Crystal, Space group, Method, Remark, Energy of mixing from YWN3 and LuWN3 in the C2/c structure [meV/atom]
YLuW2N6, C2/c, optPBE-vdW, doubtful: it includes the strain energy of another functional's geometry, 9.962